First-principles data

formula; symmetry; method; remark; result
CrOs2Be; Fm-3m; DFT-r2SCAN; the magnetic order is undecided; "largest atomic magnetic moment 0.50 μ_B; saturation magnetic polarisation J_s 0.09 T; Fermi-level spin polarization magnitude 48 %; lowest energy among non-FM spin configurations, referenced to FM 0.0 meV per magnetic atom"
Be2Li10O7; C2, #5; DFT-PBE; -; heat of formation -1.98 eV per atom
Al2SrS4; I-4, #82; HSEsol; -; average volume per atom 23.6 Å3/atom
Pb2AlBr7; P1; r²SCAN+rVV10; -; heat of formation -1.07 eV per atom
BeHg3Te2Cl4; P3m1, #156; r²SCAN+rVV10; -; heat of formation -0.87 eV per atom
LiCu3I4; P-43m; r²SCAN+rVV10; -; "theoretical density 5.48 g/cm^3; energy relative to competing phases 40 meV per atom; cohesion energy 2.93 eV per atom"
D019 Rh3Mo; -; DFT-PBE; -; heat of formation -0.26 eV per atom
MnAg2Cs2Te4; I-4m2, #119; r²SCAN+rVV10; -; total magnetic moment per atom 0.00 Bohr magnetons per atom